Al7GaN8 [Cm], platinum incorporated on the gallium sublattice, ordered phase of the alloy; DFT-r2SCAN; r_min(Pt–N), charge state q = +3 1.94 Å; off-centre displacement of the Pt atom at charge +3 0.13 Å; r_min(Pt–N), charge state q = +2 1.99 Å; off-centre displacement of the Pt atom at charge +2 0.16 Å; r_min(Pt–N), charge state q = +1 2.04 Å; off-centre displacement of the Pt atom at charge +1 0.10 Å